First-principles data

When the MnP-type PdGe (010) surface (5.4 Å film) is calculated with PBE, the density of states N(E) averaged over approximately E_F ± 0.4 eV is 0.438 states/eV per atom.
We ran RPBE on WCoP (space group Pnma) and found that its density of states N(E) averaged over approximately E_F ± 0.4 eV is 0.631 states/eV per atom.
We ran PBE on W(Nb) in NbAs (space group P-6m2) (1 in 18) and found that its density of states N(E) averaged over approximately E_F ± 0.4 eV is 0.275 states/eV per atom.
As measured, Ag (Fm-3m) has a plasma energy of 9.2 eV (optical constants). When 3C-Ag is calculated with PBE, the density of states N(E) averaged over approximately E_F ± 0.4 eV is 0.276 states/eV per atom, the free-carrier plasma energy averaged over all directions is 9.246 eV and the ρ_0λ averaged over transport directions is 8.318 10⁻¹⁶ Ω m².
We ran PBEsol on Hf(Mo) (site 4 of 4) in Mo4Ta3Ti (space group Cmm2) (25% Hf) and found that its density of states N(E) averaged over approximately E_F ± 0.4 eV is 1.055 states/eV per atom.
When TiHfSSe3 (space group P3m1) is calculated with optB88-vdW, the density of states N(E) averaged over approximately E_F ± 0.4 eV is 0.190 states/eV per atom.
We ran PBE on SbVTe4 (space group Pmn21) and found that its density of states N(E) averaged over approximately E_F ± 0.4 eV is 0.694 states/eV per atom.
We ran r²SCAN+SOC on HfTiN2 (space group Pmmn) and found that its density of states N(E) averaged over approximately E_F ± 0.4 eV is 0.323 states/eV per atom.
When a neutral Cu vacancy in fluorite-type Al2Cu (space group Fm-3m) (24-atom cell) is calculated with PBEsol, the density of states N(E) averaged over approximately E_F ± 0.4 eV is 0.304 states/eV per atom.
When Ti (space group Fm-3m) is calculated with PBEsol, the density of states N(E) averaged over approximately E_F ± 0.4 eV is 1.710 states/eV per atom.
We ran PBE on TlLi3Te3 (space group Pm-3m) and found that its density of states N(E) averaged over approximately E_F ± 0.4 eV is 0.397 states/eV per atom.
When Co2PdSi6 (space group P-3m1) is calculated with r2SCAN, the density of states N(E) averaged over approximately E_F ± 0.4 eV is 0.256 states/eV per atom.
We ran r²SCAN+rVV10 on neutral Pt(Ni) in NiPtSi2 (space group Pmc21) (32-atom cell) and found that its density of states N(E) averaged over approximately E_F ± 0.4 eV is 0.250 states/eV per atom.
We ran PBE on WSi2 (space group Immm) (under -0.5% of biaxial strain in the (100) plane) and found that its density of states N(E) averaged over approximately E_F ± 0.4 eV is 0.130 states/eV per atom.
When a neutral C vacancy in Si2CGe (space group R3m) (28-atom cell) is calculated with GFN1-xTB (tight binding), the density of states N(E) averaged over approximately E_F ± 0.4 eV is 0.269 states/eV per atom.
We ran PBEsol on neutral Ba(i) in Ga4Ba7As9 (space group Pmmn) (40-atom cell) and found that its density of states N(E) averaged over approximately E_F ± 0.4 eV is 0.153 states/eV per atom.
We ran BLYP on Pb substituting for Bi in BiVS4 (space group P-6m2) (1 in 4) and found that its density of states N(E) averaged over approximately E_F ± 0.4 eV is 0.712 states/eV per atom.
We ran TPSS on AlB2-type NbB2 (space group P6/mmm) (under +1.2% of biaxial strain in the (0001) plane) and found that its density of states N(E) averaged over approximately E_F ± 0.4 eV is 0.314 states/eV per atom.
We ran PBE on Sb(Te) in ReMoS3Te (space group P3m1) (1 in 4) and found that its density of states N(E) averaged over approximately E_F ± 0.4 eV is 0.274 states/eV per atom.
When Pb substituting for In (site 1 of 2) in YIn3N4 (space group Pmmm) (16.7% Pb) is calculated with SCAN (remark: doubtful: the average over energy may be far from the value at the Fermi level itself, and can even change the other way), the density of states N(E) averaged over approximately E_F ± 0.4 eV is 0.177 states/eV per atom.
When Ga2PdLi (space group Fm-3m) is calculated with LDA, the density of states N(E) averaged over approximately E_F ± 0.4 eV is 0.230 states/eV per atom.
We ran r2SCAN on C(N) in delta′-Ti2N (25% C) and found that its density of states N(E) averaged over approximately E_F ± 0.4 eV is 0.469 states/eV per atom.
When neutral V(Ge) in MoW2Ge2Si4 (space group Fmm2) (27-atom cell) is calculated with r²SCAN+SOC, the density of states N(E) averaged over approximately E_F ± 0.4 eV is 0.354 states/eV per atom.
We ran r2SCAN on Nb(Ti) in C54 TiSi2 (12.5% Nb) and found that its density of states N(E) averaged over approximately E_F ± 0.4 eV is 0.293 states/eV per atom.
We ran PBEsol on MoWN2 (space group P63/mmc) and found that its density of states N(E) averaged over approximately E_F ± 0.4 eV is 0.387 states/eV per atom.
When NbTa3C3 (space group R3m) is calculated with PBEsol, the density of states N(E) averaged over approximately E_F ± 0.4 eV is 0.331 states/eV per atom.
When PtTe (space group R-3m) is calculated with PBE, the density of states N(E) averaged over approximately E_F ± 0.4 eV is 0.449 states/eV per atom.
We ran optB88-vdW on neutral H(i) in AuTh (space group Cmcm) (under +1.5% of biaxial strain in the (001) plane, 24-atom cell) and found that its density of states N(E) averaged over approximately E_F ± 0.4 eV is 0.951 states/eV per atom.
When Ga3Hf5 (space group P63/mcm) is calculated with PBE (remark: doubtful: the average over energy may be far from the value at the Fermi level itself, and can even change the other way), the density of states N(E) averaged over approximately E_F ± 0.4 eV is 0.718 states/eV per atom.
When Ir substituting for Pt in orthorhombic PtSi (space group Pnma) (1 in 16) is calculated with LDA, the density of states N(E) averaged over approximately E_F ± 0.4 eV is 0.243 states/eV per atom.
When PdBi (space group P63/mmc) is calculated with PBE, the density of states N(E) averaged over approximately E_F ± 0.4 eV is 0.465 states/eV per atom.
We ran LDA on a neutral Cd vacancy in a sheet of CdNiTiTe4 (28-atom cell) and found that its density of states N(E) averaged over approximately E_F ± 0.4 eV is 0.907 states/eV per atom and its maximum spin magnetic moment on a single atom is 0.012 μ_B.